Computed values

At the PBEsol level, ordered MgHf0.5Ti0.5O3 (R3, #146) shows a static dielectric constant of 17.0.